formula & theory & remark & result \\
\hline
Te in Cu at 650 K & r2SCAN & - & Gibbs energy of GB segregation -0.961 eV; segregation energy at the most favorable site -1.24 eV; volume misfit of the solute atom 13.4 Å3 \\
cuprite cuprous oxide (110) on a tetragonal silver aluminum selenide (101) substrate & r2SCAN+rVV10 with HSE06 band edges & - & valence band discontinuity ΔEv (positive if higher in Cu2O) 0.946 eV; conduction band discontinuity ΔEc (positive if higher in Cu2O) 0.586 eV \\
cubic carbon(110) covered by cubic scandium oxide (110) & r2SCAN+rVV10 & - & d_min (film–substrate) 1.44 angstrom \\
2D heterostructure platinum disulfide/In2Se3-tet & r2SCAN+rVV10 & - & interface binding energy 13.1 meV Å⁻²; van der Waals gap 3.42 angstrom; potential step due to the interface dipole 0.0748 eV \\
rhombohedral germanium telluride (11-20) covered by tetragonal TiAlN2(001) [rock salt (100)] & r2SCAN+rVV10 & this method failed a lab check: work of separation & ideal work of separation 1.34 J/m2 \\
orthorhombic Ba2ZnAs2(010) on a cubic gallium nitride (110) substrate & r2SCAN+rVV10 with HSE06 band edges & - & valence band discontinuity ΔEv (positive if higher in Ba2ZnAs2) 1.90 eV; conduction band discontinuity ΔEc (positive if higher in Ba2ZnAs2) 0.0125 eV \\
tetragonal Cu2HgGeS4(001) on a tetragonal tungsten trioxide (001) substrate & r2SCAN+rVV10 with HSE06 band edges & - & valence band discontinuity ΔEv (positive if higher in Cu2HgGeS4) 1.61 eV; conduction band discontinuity ΔEc (positive if higher in Cu2HgGeS4) 1.03 eV \\
trigonal CaMg2Bi2(01-11) covered by orthorhombic barium metasilicate (001), coincidence cell 3 & r2SCAN+rVV10 & - & ideal work of separation 0.355 J/m2; d_min (film–substrate) 2.13 angstrom; interface dipole potential step ΔV -1.60 eV \\